Calculated properties

Na3LaO3 [Pm-3m] by PET-OMAD-S (machine-learned potential) → average volume per atom 17 Å³/atom